CaZn2AlSi in Imm2 by r²SCAN => ħΩ_p 4.8 eV, Fermi-surface rms of the electron group velocity 0.88 ×10⁶ m/s, ω_log 20 meV, α²F(ω)/ω-weighted RMS phonon energy 25 meV, Eliashberg function moment 2∫ω α²F(ω) dω 170 meV², phonon energy at 50% of the integrated e-ph coupling strength λ 20 meV
Ta2GaC MAX phase by r²SCAN => a-axis plasma energy 5.8 eV, ħω_p,c 3.0 eV
Y2NiCu in Amm2 by r²SCAN => ħΩ_p 4.0 eV, Fermi-surface rms of the electron group velocity 0.46 ×10⁶ m/s, D(EF) including both spins 0.59 per eV per atom, electron-phonon interaction constant λel-ph 0.32, electron-phonon coupling parameter for transport 0.32, median phonon energy weighted by α_tr²F(ω)/ω 14 meV
VWMo6 in P4/mmm by r²SCAN => ħΩ_p 7.0 eV, Fermi-surface rms of the electron group velocity 0.76 ×10⁶ m/s, D(EF) including both spins 0.49 per eV per atom, electron-phonon interaction constant λel-ph 0.31, electron-phonon coupling parameter for transport 0.31, median phonon energy weighted by α_tr²F(ω)/ω 26 meV
YPdSn in P-62m by PBEsol+SOC => ħΩ_p 2.9 eV, Fermi-surface rms of the electron group velocity 0.43 ×10⁶ m/s, ω_log 11 meV, α²F(ω)/ω-weighted RMS phonon energy 14 meV, Eliashberg function moment 2∫ω α²F(ω) dω 40 meV², phonon energy at 50% of the integrated e-ph coupling strength λ 12 meV
Zr3Al4C6 in R-3m by r²SCAN => a-axis plasma energy 3.1 eV, ħω_p,c 0.85 eV
Zr3C2N in P-3m1 by r²SCAN => a-axis plasma energy 5.6 eV, ħω_p,c 4.1 eV
YPdAuSi2 in I-4m2 by r²SCAN => ħΩ_p 5.5 eV, Fermi-surface rms of the electron group velocity 0.82 ×10⁶ m/s, ω_log 16 meV, α²F(ω)/ω-weighted RMS phonon energy 22 meV, Eliashberg function moment 2∫ω α²F(ω) dω 170 meV², phonon energy at 50% of the integrated e-ph coupling strength λ 14 meV
mitrofanovite Pt3Te4 by r²SCAN => ħΩ_p 4.1 eV, Fermi-surface rms of the electron group velocity 0.71 ×10⁶ m/s, D(EF) including both spins 0.32 per eV per atom, electron-phonon coupling parameter for transport 0.27, median phonon energy weighted by α_tr²F(ω)/ω 11 meV, ħω_ph at 50% of cumulative ρ(77 K) 9.3 meV
ordered SrSnAs0.5P0.5 in P4mm by r²SCAN => ħΩ_p 4.0 eV, Fermi-surface rms of the electron group velocity 0.80 ×10⁶ m/s, ω_log 8.1 meV, α²F(ω)/ω-weighted RMS phonon energy 11 meV, Eliashberg function moment 2∫ω α²F(ω) dω 73 meV², phonon energy at 50% of the integrated e-ph coupling strength λ 7.4 meV
YPdGa2 in Cmcm by r²SCAN => ħΩ_p 4.4 eV, Fermi-surface rms of the electron group velocity 0.61 ×10⁶ m/s, D(EF) including both spins 0.37 per eV per atom, electron-phonon interaction constant λel-ph 0.37, electron-phonon coupling parameter for transport 0.39, median phonon energy weighted by α_tr²F(ω)/ω 13 meV
SrAuAl6 in P4/mmm by PBEsol+SOC => ħΩ_p 4.2 eV, Fermi-surface rms of the electron group velocity 0.76 ×10⁶ m/s, ω_log 18 meV, α²F(ω)/ω-weighted RMS phonon energy 26 meV, Eliashberg function moment 2∫ω α²F(ω) dω 170 meV², phonon energy at 50% of the integrated e-ph coupling strength λ 24 meV
ordered Ba0.5Sr0.5GaSi in P-3m1 by r²SCAN => ħΩ_p 3.6 eV, Fermi-surface rms of the electron group velocity 0.58 ×10⁶ m/s, D(EF) including both spins 0.37 per eV per atom, electron-phonon interaction constant λel-ph 1.55, electron-phonon coupling parameter for transport 1.43, median phonon energy weighted by α_tr²F(ω)/ω 4.8 meV
α-MgPd3 by r²SCAN => ħΩ_p 4.3 eV, Fermi-surface rms of the electron group velocity 0.31 ×10⁶ m/s, ω_log 12 meV, α²F(ω)/ω-weighted RMS phonon energy 14 meV, Eliashberg function moment 2∫ω α²F(ω) dω 75 meV², phonon energy at 50% of the integrated e-ph coupling strength λ 12 meV
hafnium indium carbide MAX phase in P63/mmc by r²SCAN => ħΩ_p 4.2 eV, Fermi-surface rms of the electron group velocity 0.71 ×10⁶ m/s, ω_log 19 meV, α²F(ω)/ω-weighted RMS phonon energy 31 meV, Eliashberg function moment 2∫ω α²F(ω) dω 170 meV², phonon energy at 50% of the integrated e-ph coupling strength λ 17 meV
ScPtGe in Pnma by r²SCAN => a-axis plasma energy 3.5 eV, plasma frequency along the b axis 4.9 eV, ħω_p,c 3.4 eV
ThRh2B2C in I4/mmm by r²SCAN => ħΩ_p 4.4 eV, Fermi-surface rms of the electron group velocity 0.73 ×10⁶ m/s, D(EF) including both spins 0.18 per eV per atom, electron-phonon interaction constant λel-ph 0.26, electron-phonon coupling parameter for transport 0.26, median phonon energy weighted by α_tr²F(ω)/ω 20 meV
Nb4Ni2N in Fd-3m by r²SCAN => ħΩ_p 2.0 eV, Fermi-surface rms of the electron group velocity 0.20 ×10⁶ m/s, ω_log 20 meV, α²F(ω)/ω-weighted RMS phonon energy 24 meV, Eliashberg function moment 2∫ω α²F(ω) dω 190 meV², phonon energy at 50% of the integrated e-ph coupling strength λ 20 meV
SrAu5 in P6/mmm by r²SCAN => a-axis plasma energy 5.1 eV, ħω_p,c 8.1 eV
ScNbB4 in Immm by r²SCAN => a-axis plasma energy 4.2 eV, plasma frequency along the b axis 4.3 eV, ħω_p,c 4.2 eV
Sc4AsTe3 in Cmmm by PBEsol+SOC => ħΩ_p 3.1 eV, Fermi-surface rms of the electron group velocity 0.40 ×10⁶ m/s, ω_log 15 meV, α²F(ω)/ω-weighted RMS phonon energy 19 meV, Eliashberg function moment 2∫ω α²F(ω) dω 110 meV², phonon energy at 50% of the integrated e-ph coupling strength λ 16 meV
TaMo3 in Immm by r²SCAN => ħΩ_p 7.2 eV, Fermi-surface rms of the electron group velocity 0.86 ×10⁶ m/s, D(EF) including both spins 0.42 per eV per atom, electron-phonon interaction constant λel-ph 0.24, electron-phonon coupling parameter for transport 0.23, median phonon energy weighted by α_tr²F(ω)/ω 25 meV
L12 TiPt3 in Pm-3m by r²SCAN => ħΩ_p 2.6 eV, Fermi-surface rms of the electron group velocity 0.38 ×10⁶ m/s, ω_log 14 meV, α²F(ω)/ω-weighted RMS phonon energy 18 meV, Eliashberg function moment 2∫ω α²F(ω) dω 32 meV², phonon energy at 50% of the integrated e-ph coupling strength λ 17 meV
AlB2-type scandium diboride by r²SCAN => ħΩ_p 5.6 eV, Fermi-surface rms of the electron group velocity 0.65 ×10⁶ m/s, D(EF) including both spins 0.28 per eV per atom, electron-phonon interaction constant λel-ph 0.32, electron-phonon coupling parameter for transport 0.36, median phonon energy weighted by α_tr²F(ω)/ω 58 meV
Pd2In in Pnma by r²SCAN => ħΩ_p 5.3 eV, Fermi-surface rms of the electron group velocity 0.66 ×10⁶ m/s, ω_log 11 meV, α²F(ω)/ω-weighted RMS phonon energy 13 meV, Eliashberg function moment 2∫ω α²F(ω) dω 47 meV², phonon energy at 50% of the integrated e-ph coupling strength λ 12 meV
LaPd5 in P6/mmm by r²SCAN => ħΩ_p 4.0 eV, Fermi-surface rms of the electron group velocity 0.31 ×10⁶ m/s, D(EF) including both spins 1.17 per eV per atom, electron-phonon interaction constant λel-ph 0.70, electron-phonon coupling parameter for transport 0.79, median phonon energy weighted by α_tr²F(ω)/ω 7.4 meV
Sc4Sn2CN in P-3m1 by PBEsol+SOC => a-axis plasma energy 5.1 eV, ħω_p,c 1.3 eV
TmIrSn in P-62m by r²SCAN => a-axis plasma energy 3.0 eV, ħω_p,c 4.8 eV
L12 ScPd3 in Pm-3m by r²SCAN => ħΩ_p 4.9 eV, Fermi-surface rms of the electron group velocity 0.48 ×10⁶ m/s, D(EF) including both spins 0.62 per eV per atom, electron-phonon interaction constant λel-ph 0.25, electron-phonon coupling parameter for transport 0.26, median phonon energy weighted by α_tr²F(ω)/ω 15 meV
YRhAl in Pnma by r²SCAN => a-axis plasma energy 3.8 eV, plasma frequency along the b axis 4.6 eV, ħω_p,c 2.1 eV
LaRhIr in Imma by r²SCAN => a-axis plasma energy 3.2 eV, plasma frequency along the b axis 3.1 eV, ħω_p,c 3.0 eV
Ba2Nb5O9 in P4/mmm by r²SCAN => ħΩ_p 3.1 eV, Fermi-surface rms of the electron group velocity 0.58 ×10⁶ m/s, D(EF) including both spins 0.15 per eV per atom, electron-phonon interaction constant λel-ph 0.21, electron-phonon coupling parameter for transport 0.26, median phonon energy weighted by α_tr²F(ω)/ω 32 meV